{"formula": "the reactant complex of the gas-phase ligand exchange IrH3F3 + AlH3 → IrH4F2 + AlH2F", "case": "quartet", "xc": "ωB97X-D3(BJ)", "length of the Ir–F bond that is cleaved in the reaction [Å]": 2.15, "MBO of the Ir–F bond that breaks in the reaction": 0.26, "length of the Al–H bond that is cleaved in the reaction [Å]": 1.57, "MBO of the Al–H bond that breaks in the reaction": 0.96, "r_Ir–H (bond formed during the reaction) [Å]": 3.99, "MBO of the Ir–H bond that forms in the reaction": 0.00}